DFT results

Task: estimate the DFT-r2SCAN result for SrHfN2 (I-42d).
Answer: average Sr Bader charge 1.49 e, average Hf Bader charge 2.25 e and average N Bader charge -1.87 e

Task: estimate the DFT-r2SCAN result for AgAl (#129).
Answer: average Ag Bader charge -0.91 e and average Al Bader charge 0.91 e

Task: estimate the r2SCAN+rVV10 result for Hf4BTe5 (#12).
Answer: average Hf Bader charge 1.71 e, average B Bader charge -2.27 e and average Te Bader charge -0.91 e

Task: estimate the DFT-r2SCAN result for NaH2As3O9 (#2).
Answer: average Na Bader charge 0.91 e, average H Bader charge 0.66 e, average As Bader charge 2.87 e and average O Bader charge -1.20 e